Formula, Space group, Case, Method, Result
tetragonal BaRh2B2, I4/mmm, "(1 0 1) surface, t_film = 11.0 Å", r2SCAN meta-GGA, mean distance to the nearest neighbour 2.304 Å; distance between the film's outermost nuclei 9.495 Å; shortest distance between two atoms 2.024 Å
orthorhombic RuB2, -, "(1 1 0) surface, t_film = 9.7 Å", r2SCAN meta-GGA, mean distance to the nearest neighbour 1.895 Å; distance between the film's outermost nuclei 7.997 Å; shortest distance between two atoms 1.730 Å
V4AgS8, I-4m2, "(001) surface, 14.4 Å film", r2SCAN meta-GGA, mean distance to the nearest neighbour 2.328 Å; distance between the film's outermost nuclei 13.25 Å; shortest distance between two atoms 2.182 Å
monoclinic Ag3Al7, C2/m, "(1 1 0) surface, t_film = 11.5 Å", r2SCAN meta-GGA, mean distance to the nearest neighbour 2.738 Å; distance between the film's outermost nuclei 10.56 Å; shortest distance between two atoms 2.691 Å
SrGeTeO6, P312, "(11-20) surface, 5.1 Å film", HSE06 hybrid DFT, mean distance to the nearest neighbour 1.867 Å; distance between the film's outermost nuclei 4.315 Å; shortest distance between two atoms 1.680 Å
trigonal LiLuSTe, P3m1, "(11-20) surface, t_film = 6.1 Å", HSE06 hybrid DFT, mean distance to the nearest neighbour 2.514 Å; distance between the film's outermost nuclei 4.595 Å; shortest distance between two atoms 2.320 Å
orthorhombic BaAgSi, Immm, "(1 0 0) surface, t_film = 8.9 Å", r2SCAN meta-GGA, mean distance to the nearest neighbour 2.756 Å; distance between the film's outermost nuclei 6.615 Å; shortest distance between two atoms 2.241 Å
tetragonal Ca4ZnO5, I4, "(1 1 0) surface, t_film = 10.4 Å", HSE06 hybrid DFT, mean distance to the nearest neighbour 2.182 Å; distance between the film's outermost nuclei 9.192 Å; shortest distance between two atoms 2.035 Å
monoclinic Mg3MoN4, C2/m, "(0 0 1) surface, t_film = 12.1 Å", HSE06 hybrid DFT, mean distance to the nearest neighbour 1.930 Å; distance between the film's outermost nuclei 9.773 Å; shortest distance between two atoms 1.842 Å
Ta2W9Mo, -, "slab model of the (10-10) surface, ≈8-Å-thick layer, film plane {211} in the underlying cubic frame, outermost W exchanged for Nb", DFT (PBEsol), mean distance to the nearest neighbour 2.662 Å; height between the outermost atoms 6.425 Å; distance from a replaced site to the nearest atom of the rest of the film 2.608 Å
tetragonal CoPt2, I41/amd, "(0 0 1) surface, t_film = 5.7 Å", r2SCAN meta-GGA, mean distance to the nearest neighbour 2.703 Å; distance between the film's outermost nuclei 3.879 Å; shortest distance between two atoms 2.700 Å
orthorhombic Pd3Au4, Immm, "(0 1 0) surface, t_film = 7.9 Å", r2SCAN meta-GGA, mean distance to the nearest neighbour 2.800 Å; distance between the film's outermost nuclei 5.961 Å; shortest distance between two atoms 2.789 Å
monoclinic Y3Se2S2, C2/m, "(0 0 1) surface, t_film = 6.8 Å", r2SCAN meta-GGA, mean distance to the nearest neighbour 2.732 Å; distance between the film's outermost nuclei 5.115 Å; shortest distance between two atoms 2.704 Å
tetragonal MgYAu2, P4/mmm, "(1 1 0) surface, t_film = 7.2 Å", r2SCAN meta-GGA, mean distance to the nearest neighbour 2.868 Å; distance between the film's outermost nuclei 5.157 Å; shortest distance between two atoms 2.774 Å
TiNiCu2, P4/nmm, "(100) surface, 9.2 Å film", r2SCAN meta-GGA, mean distance to the nearest neighbour 2.418 Å; distance between the film's outermost nuclei 7.835 Å; shortest distance between two atoms 2.328 Å
trigonal Rh2Au3Zn4, P-3m1, "(11-20) surface, t_film = 8.6 Å", r2SCAN meta-GGA, mean distance to the nearest neighbour 2.576 Å; distance between the film's outermost nuclei 6.728 Å; shortest distance between two atoms 2.520 Å